Compound; Space group; Theory; Remark; Mixing energy relative to SnSi4C and SnSi4Ge in the P3m1 structure [meV per atom]
Sn2Si8GeC; Cm, no. 8; DFT (LDA); doubtful: it includes the strain energy of another functional's geometry; 12.68